Q: What does harmonic transition-state theory on RPBE//rev-vdW-DF2 give for the reaction Rh(cod)(Cp)* + O* → Rh(cod)* + cyclo[CH(O)CHCHCHCH]* on Rh(111) precovered with 7.6 O per nm² (1.57 nm² cell, cod: 1,5-cyclooctadiene) (remark: the layer rearranges into a higher form than its reference, and a lower one may exist; the barrier may be too high, as the path starts above the reactants' lowest state; the search may have missed a lower arrangement of the layer; the barrier may be too low, as DFT didn't follow the whole path; the path may rise further; only an estimate, as no saddle converged; may be too fast, as any rise to the separated fragments isn't counted)?
A: The log10 of the forward rate coefficient in s⁻¹ per surface site at 200 °C, for unit coverages of the reactants is -20.8, the log10 of the forward rate coefficient in s⁻¹ per surface site at 300 °C, for unit coverages of the reactants is -15.2 and the log10 of the forward rate coefficient in s⁻¹ per surface site at 400 °C, for unit coverages of the reactants is -11.2.

Q: What does rev-vdW-DF2 give for N(CH3)3 on Al-terminated θ-CuAl2(001) (remark: this method missed its lab check)?
A: The adsorption energy ΔE_ads (exothermic negative) is -0.98 eV and the reaction energy to form it from the gases CH4, NH3 and H2 is 1.64 eV.

Q: What does rev-vdW-DF2 give for Si-terminated Mo3Si(110) with an adlayer of SiF (1.35 nm² cell)?
A: The surface work function at 0.7 adsorbates/nm² is 4.97 eV, the layer-averaged Bader charge of the adsorbates at a surface density of 0.7 nm⁻² is -0.19 e, the surface work function at 3.0 adsorbates/nm² is 5.48 eV, the layer-averaged Bader charge of the adsorbates at a surface density of 3.0 nm⁻² is -0.14 e, the surface work function at 5.9 adsorbates/nm² is 5.90 eV and the layer-averaged Bader charge of the adsorbates at a surface density of 5.9 nm⁻² is -0.07 e.

Q: What does r2SCAN give for interstitial-type O defect near the boundary of non-crystalline Al2O3 on non-crystalline InGaZnO4 (2.3 Å into the amorphous InGaZnO4 from interface 1, bonded to 2 O at charge +2, bonded to 2 Ga + 1 Zn at charge -2, Fermi level at the VBM of amorphous InGaZnO4, against O2 molecules) (remark: one site in one model; includes a wider rearrangement of the stack; the defect moves or rebonds away from this site; not converged with the cell's size; not checked against measurements)?
A: The formation energy (q = -2) is 2.11 eV.

Q: What does r²SCAN+rVV10 give for Ru(EtCp)2 adsorbed on bare Cu(111) (coverage 0.67 per nm², intact)?
A: The adsorbate net charge from Bader analysis is 0.02 e and the adsorbate-induced work-function shift, Δφ is -0.89 eV.

Q: What does scalar-relativistic r²SCAN give for the isolated neutral Ar–Mn diatomic system (lowest electronic state found, positive if the Mn end is positive)?
A: The dipole moment at a separation of 3 Å is -1.35 D, the dipole moment at a separation of 3.25 Å is -0.89 D and the dipole moment at a separation of 3.5 Å is -0.55 D.

Task: estimate the ωB97M-V//PBE0-D3(BJ) result for the gas-phase reaction SiI3CH2CHCH2 → SiI2CHCHCH2 + HI (remark: not checked against measurements).
Answer: 298 K enthalpy of reaction 287.5 kJ/mol

Q: What does r²SCAN+rVV10 give for the reaction O-H* + InMe2(dmp) → O-InMe(dmp)* + CH4 (first ligand exchange; dmp = 3-dimethylaminopropyl) on hydroxylated β-Ga2O3(010) with 5.8 terminal and 5.8 bridging OH/nm² (1.37 nm² cell)?
A: The zero-point vibrational energy (ZPVE) correction to the barrier height, measured from the adsorbed state is -0.09 eV, the zero-point vibrational energy (ZPVE) correction to the TS energy, relative to the separated reactants is -0.08 eV and the zero-point energy correction to the adsorption energy before reaction is 0.02 eV.

Task: estimate the detailed balance with unit sticking on rev-vdW-DF2 result for CH3CH(CH3)OH(ads) on Ni(111) (remark: this method missed its lab check on binding energies).
Answer: lg(k_des/s⁻¹) at T = 200 °C 9.5, lg(k_des/s⁻¹) at T = 300 °C 10.7 and lg(k_des/s⁻¹) at T = 400 °C 11.5

Task: estimate the r²SCAN+rVV10 result for polar orthorhombic (Pca21) HfO2 with Al on 6.25% of the cation sites and compensating vacancies on 1.56% of the O sites ((111) film at 0% biaxial strain, one quasi-random Hf30Al2O63 cell, uniform polarization reversal through the tetragonal structure) (remark: the tetragonal structure is distorted).
Answer: mean anion–cation relative displacement 0.475 Å and average effective charge carried by an anion during switching -1.94 e

Q: What does HSE06 on r²SCAN geometries give for indium-doped SiGe (F-43m) with a dopant concentration of 7.3×10²⁰ atoms/cm³ (3.12% of the silicon replaced) (ordered alloy, periodic array of neutral dopants, at the undoped r2SCAN lattice, no spin-orbit coupling) (remark: not checked against measurements)?
A: The hole–dopant coupling strength (RMS matrix element × cell volume, Δk = 0.57 Å⁻¹, 0.34 eV from the VBM) is 120 eV Å³.

Task: estimate the r²SCAN-D4/SMD//B3LYP-D4 result for aqueous Si-N bond scission in Si(NHSiH3)2F-NHSiH3 (a cluster representing silicon nitride) by HF in the presence of H3O⁺ (3 further explicit waters, etchant at 1 mol/L, its parts already together, associative path) (remark: this method missed its lab check).
Answer: Gibbs free energy of the reactant complex relative to the separated reactants at 25 °C 22.1 kJ/mol, Gibbs energy of activation Δ‡G for TS1 measured from the isolated reactants (formation of the Si-F bond, 25 °C) 33.6 kJ/mol, relative Gibbs energy of intermediate 1 (adduct, 25 °C, separated reactants = 0) -11.1 kJ/mol, second-intermediate free energy referenced to the free reactants (adduct, 25 °C) -11.5 kJ/mol, relative free energy of the second transition structure (H transfer) at 25 °C, with the sum of the isolated reactants set to zero -13.4 kJ/mol and relative Gibbs energy of intermediate 3 (adduct, 25 °C, separated reactants = 0) -18.5 kJ/mol

Q: What does vdW-DF2 give for H2S on F-terminated TiN(111), with a full F layer occupying the next N layer's sites (coverage 1.08 per nm², intact) (remark: not checked against measurements; an idealized termination)?
A: The adsorbate binding energy Eb (more negative = stronger binding) is -0.16 eV.

Q: What does r²SCAN ΔSCF on r²SCAN+rVV10 geometries give for a Br atom (bonded to Hf; accepting an H bond from O; one of 4 alike) of intact adsorbed HfBr4 on α-cristobalite SiO2(101) with 2.4 OSiMe3 and 2.4 OH per nm² (coverage 0.61 per nm²) (remark: its lab check passed, but had no case like this; one of several forms of this termination)?
A: The binding energy Eb of the bromine 3d5/2 level with respect to the vacuum level of the surface without adsorbates (calibrated to one measured line) is 74.31 eV.

Q: What does r²SCAN+rVV10 give for Er-doped wurtzite AlN with Er on 50% of cation sites (stress-free, one quasi-random Al24Er24N48 cell, single domain) (remark: this method missed its lab check)?
A: The piezoelectric strain constant d33 is 34.2 pm/V, the piezoelectric strain constant d31 is -13.9 pm/V, the piezoelectric strain constant d15 is -3.0 pm/V and the substrate-clamped piezoelectric response d33,f along c is 15.07 pm/V.

Task: estimate the transition-state theory on HSE06-D3(BJ)//r²SCAN+rVV10 result for the reaction H2(g) → H* + H* (dissociative adsorption; H goes to the Al rest atom and H to the Al adatom) at an adatom and the nearest rest atom (bare Al and bare Al) on clean AlN(0001)-2×2 with Al adatoms (1.00 nm² cell) (remark: r2SCAN+rVV10 missed its lab check on barriers).
Answer: log10(r/s⁻¹) per free site from the gas at 1 Torr and 1100 °C 4.7, log10(r/s⁻¹) per free site from the gas at 1 Torr and 1350 °C 4.6 and log10(r/s⁻¹) per free site from the gas at 1 Torr and 1600 °C 4.5

Task: estimate the HSE06 result for the H_{i}–P_{N} pair in wurtzite GaN (charge 0, spin 1/2, about Cs symmetry, nucleus: Ga with 3 N at 1.92 to 1.94 Å, 1 H at 2.09 Å and 1 P at 2.24 Å, 2.09 Å from the atom with the most spin) (remark: this charge is never the stable one; the isotropic part lacks core polarization).
Answer: smallest-magnitude principal value of the ⁶⁹Ga hyperfine tensor 133 MHz, ⁶⁹Ga A-tensor eigenvalue of intermediate magnitude 137 MHz and principal value of A(⁶⁹Ga) with the greatest magnitude 171 MHz

Task: estimate the r2SCAN result for the V_{Zr}–F_{O} pair in ZrHfO4 in No. 7 (an ordered alloy, in its lowest form at each charge) (remark: its two charges lie on unlike sites or axes; not checked against measurements).
Answer: (−/3−) defect level above the top of the valence band 0.84 eV, ∂(ε(-1/-3) − E_VBM)/∂P 7 meV/GPa and ∂(E_CBM − ε(-1/-3))/∂P 6 meV/GPa

Task: estimate the r2SCAN result for an extra Ga atom in amorphous Al2O3 (charge +1, mean over cells' lowest sites) (remark: this method missed its lab check; a learned potential made the glass).
Answer: nearest-neighbour distance from Ga 1.97 Å

Q: What does ωB97M-V/C-PCM//B3LYP-D4 give for the aqueous cleavage of the Si-N bond of Si(NH2)2F-NHSiH3 (a cluster model of silicon nitride) by acid hydrolysis with H3O⁺ (6 further explicit waters, etchant at 1 mol/L, an alternative to the lowest path found, associative path) (remark: this method missed its lab check; ωB97M-V's Si-N barriers are far below those from measured etch rates)?
A: The Gibbs free energy barrier at 25 °C (largest rise from the reactants or any preceding minimum) is 45.8 kJ/mol.

Task: estimate the rev-vdW-DF2 result for one Br atom filling a single Zr vacancy 4.3 Å beneath the Si-terminated (021) facet of ZrSi2 (axes c < a < b, Br relaxes off the site) (remark: this method missed its lab check on pure metals; metastable, as a structure with a displaced host atom lies lower).
Answer: substitutional formation energy E_f (μ_Br from gaseous HBr minus 1/2 H2, μ_Zr from bulk solid Zr) 5.97 eV

Task: estimate the r²SCAN with half a core hole result for an O atom (neighbours Ga at 1.85 Å (which has 4 O), Zn at 2.10 Å (4 O), Zn at 2.14 Å (5 O), In at 2.22 Å (4 O); 2.32 Å from the defect) at an O vacancy (charge 0; the missing O was bonded to 2 In, 1 Ga and 1 Zn; nearest metals In at 2.0 Å, In at 2.1 Å, Ga at 2.4 Å, Zn at 2.4 Å and In at 3.2 Å) in amorphous form of InGaZnO4 (remark: such values missed their lab check; a learned potential made the glass).
Answer: defect-induced shift of the same atom's O K-edge onset -0.19 eV and O K-edge XAS centroid shift vs. the same atom in the defect-free structure -0.58 eV

Q: What does PBE0-D3(BJ)//ωB97X-D3(BJ) give for the gas-phase dissociative ionization e⁻ + HfCl(NH2)2 → Hf(NH2)2⁺ + Cl + 2 e⁻ (remark: not checked against measurements)?
A: The thermodynamic threshold (T = 0 K) is 11.43 eV.

Task: estimate the rev-vdW-DF2 result for CH3C(CH)C(CH2)CH2(ads) → CH3C(C)C(CH2)CH2(ads) + H(ads) on the Ru(10-15) surface.
Answer: C–H distance in the transition state, breaking bond 1.42 Å, rigid-slab imaginary frequency at the first-order saddle point, given as a positive number 536 cm⁻¹, Q_ads^TS (Bader, net) -0.81 e and ZPE difference between transition state and initial state -0.14 eV

Task: estimate the r2SCAN result for an O atom (bonded to 2 Ga and 1 Zn; 2.78 Å from the defect) at an O vacancy (charge 0; the missing O was bonded to 2 Ga and 1 Zn; nearest metals Ga at 1.5 Å, Ga at 1.7 Å, Zn at 2.2 Å, Ga at 3.2 Å and Ga at 3.3 Å) in amorphous GaZnO_x (Ga/Zn = 2/1) (remark: not checked against measurements; a learned potential made the glass; with the core hole its sign may differ).
Answer: initial-state chemical shift of the O 1s binding energy from its mean in the defect-free film -0.25 eV and initial-state ΔBE(O 1s) vs. the same atom without the defect -0.09 eV

Task: estimate the TASK on r²SCAN geometries result for InGaZnO4 (R3m) with [Lu_Zn] = 7.7×10²⁰ cm⁻³ (6.25% of all Zn sites) (crystal with Ga and Zn in separate layers, periodic array of neutral dopants, at the undoped r2SCAN lattice, no spin-orbit coupling) (remark: not checked against measurements).
Answer: valence-band shift ΔEv relative to the undoped crystal, aligned at the host cores -0.080 eV, retained spectral weight at the valence band maximum (VBM) 87 %, fraction of the valence band edge state on lutetium 0.3 %, host-core-aligned shift of the conduction band minimum (CBM) with doping -0.032 eV, band-unfolding weight of the CBM state 99 % and Lu character of the CBM 0.7 %

Q: What does ωB97M-V//ωB97X-D3(BJ) give for gas-phase fragmentation of the SiH3SiH⁻ anion to SiH⁻ and neutral SiH3 (remark: not checked against measurements)?
A: The dissociation energy D_0 is 3.07 eV.

Q: What does LDA give for wurtzite AlN co-doped with Sr (12.5% of cation sites) and Ti (12.5% of cation sites) (stress-free, one quasi-random Al36Sr6Ti6N48 cell, single domain) (remark: not checked against measurements)?
A: The e33 piezoelectric coefficient is 1.44 C/m2, the e31 piezoelectric coefficient is -0.51 C/m2, the e15 piezoelectric coefficient is -0.37 C/m2 and the e31,f is -1.11 C/m2.

Q: What does r²SCAN-D4//ωB97X-D3(BJ) give for the gas-phase dissociation SiI(NMe2)3 → Si(NMe2)3 + I (remark: not checked against measurements)?
A: The BDE at 0 K is 3.44 eV.

Q: What does HSE06 give for the point defect B_{F} in fluorite CaF2 (remark: this charge state isn't settled)?
A: The r_min(B–F), charge state q = +4 is 1.38 Å, the magnitude of the B displacement from its lattice site for defect charge +4 is 0.66 Å, the r_min(B–F), charge state q = +2 is 1.50 Å, the magnitude of the B displacement from its lattice site for defect charge +2 is 0.46 Å, the r_min(B–F), charge state q = +1 is 1.40 Å and the magnitude of the B displacement from its lattice site for defect charge +1 is 0.55 Å.

Q: What does CCSD(T)//PBE0-D3(BJ) give for the gas-phase reaction SiH3(CH2tBu) → SiH3 + CH2tBu?
A: The ΔH_diss(298 K) of the bond is 353.6 kJ/mol.

Q: What does HSE06 on r²SCAN+rVV10 geometries give for a stack of α-In2Se3-type Ga2Se3 (fourfold side down), α-In2Se3-type Ga2Se3 (fourfold side down) and α-In2Se3-type Ga2Se3 (fourfold side up) (bottom to top) in AbBcA BcCaB CbAaC stacking (sites lettered from the bottom, anions in capitals) (remark: not checked against measurements)?
A: The VB maximum at 0.32 of the Γ-to-M segment (upper vacuum level set to zero) is -5.246 eV, the proportion of the valence-band-edge state localised in layer 1 from the bottom is 0.00 %, the proportion of the valence-band-edge state localised in layer 2 from the bottom is 66 %, the proportion of the valence-band-edge state localised in layer 3 from the bottom is 34 %, the conduction band minimum at Γ relative to the top vacuum level is -4.651 eV and the layer 1 character of the conduction-band minimum (bottom layer = 1) is 95 %.